Hf2Nb2TaTi3C8 (P1) / r²SCAN / theoretical density 8.990 g/cm³ / average nearest-neighbor distance ⟨d_NN⟩ 2.207 Å / cell parameter a 5.461 Å / lattice parameter b 6.317 Å / length of lattice vector c 6.319 Å / mean nearest-neighbour (NN) distance of titanium for a coordination number of 6 2.207 Å
AuSbOS (P21) / HSE06 / theoretical largest gap near E_F 2.394 eV / theoretical HOMO-LUMO energy gap ΔE_HL 2.394 eV
Mg4IrRh3 (R-3m) / r²SCAN / volume per atom 14.8 Å^3/atom
CsCrTe2 (R3m) / PBEsol+DMFT / maximum long-time d-shell magnetic moment in the paramagnetic phase 3.540 μB / largest instantaneous d-shell magnetic moment 3.724 μB
NbRh3 (Pm-3m), (111) surface, 4.4 Å film / r²SCAN / average nearest-neighbor distance ⟨d_NN⟩ 2.540 Å / distance between the top and bottom atomic planes of the slab 2.147 Å / closest atom–atom distance 2.540 Å
NaLaHf2O6 (Imm2), Zr substituting for Hf, 1 in 8 / PBEsol / theoretical largest gap near E_F 4.067 eV / theoretical HOMO-LUMO energy gap ΔE_HL 4.067 eV
ilmenite-type ZnSnO3 (R-3), substitutional Ta on the Zn site, 1 in every 8 substituted / optB88-vdW (remark: doubtful: it includes the strain energy of another functional's geometry) / substitution energy -1.83 eV
CuCN2 (Cmcm), (100)-oriented surface, d_slab = 4.5 Å / r²SCAN / average nearest-neighbor distance ⟨d_NN⟩ 1.398 Å / distance between the top and bottom atomic planes of the slab 3.116 Å / closest atom–atom distance 1.228 Å